gaseous GaHI2 (name: hydridodiiodogallium) was studied in ωB97M-V without VV10//ωB97X-D3(BJ) (remark: not checked against measurements), where its mean static electronic polarizability equals 15.0 Å³.